Calculated properties

LaTi2Si2N in I4/mmm / PBEsol (remark: without LO-TO splitting) / top zone-centre optical mode 977 cm-1
Zn4SSe2Te in P4/mmm, no. 123 / LDA / density of states within about 0.2 eV of the Fermi energy 0.317 states/eV per atom
CdHg5Te6 in P3m1, no. 156, +0.8% [0001] uniaxial strain / Stillinger-Weber (force field) / lowest zone-center optical phonon frequency (negative if imaginary) 19.00 cm-1
Pb4SnSe2Te3 in R3m, no. 160, biaxially strained by -4.5% in the (0001) plane / MACE-MPA-0 (machine-learned potential) / average volume per atom 31.3 Å^3/atom
CrMo2Si in Ama2, no. 40 / BEEF-vdW / formation energy per atom -0.27 eV/atom
YPd2AlGa2 in P-3m1, on the lattice of YPd2ZnGa2 / r²SCAN+SOC / density of states within about 0.2 eV of the Fermi energy 0.449 states/eV per atom
In3Ga2Sb5 in R3m, no. 160 / MVS / theoretical direct gap E_g,dir 0.852 eV
BaAg2Te2 in P-3m1, no. 164 / PET-OMat-S (machine-learned potential) (remark: doubtful: the cell is unstable against strain in DFT) / single-crystal elastic constant C11 63.86 GPa / single-crystal elastic constant C12 28.19 GPa / single-crystal elastic constant C13 23.17 GPa / single-crystal elastic constant C33 59.63 GPa / single-crystal elastic constant C44 -5.47 GPa
Li2SnSe3 in Imm2, no. 44 / LDA (remark: doubtful) / hole eff. mass (directional harmonic avg.) 1.100 m₀
W3VSe4Te4 in Pmm2, no. 25 / r2SCAN (remark: doubtful: it includes the strain energy of another functional's geometry) / formation energy per atom -0.38 eV/atom
LiRhTe2 in P-3m1, no. 164 / PBEsol / bulk modulus 55 GPa
Ag2HfBr4Cl2 in C2/m, no. 12 / r²SCAN+D3(BJ) / maximum zone-centre phonon frequency ω_max of the modelled cell 287.6 cm-1 / alloy formation enthalpy from the P-31m parent compounds Ag2HfCl6 and Ag2HfBr6 -2.805 meV atom⁻¹
Rb2Li4PSb in Pmm2, no. 25, constrained to the Cs2Li4PSb lattice / PET-MAD-S 1.6 (machine-learned potential) (remark: without LO-TO splitting) / top zone-centre optical mode 437 cm-1
Cu2In in Cmcm, no. 63 / r2SCAN / average volume per atom 15.0 Å^3/atom
VO3 in P6322, no. 182 / SCAN (remark: doubtful: the run may have ended in a false, metastable or unconverged electronic or spin state) / density of states within about 0.2 eV of the Fermi energy 0.872 states/eV per atom / maximum local spin moment 0.000 μB
YGaCO in R-3m, no. 166 / r2SCAN / average volume per atom 13.7 Å^3/atom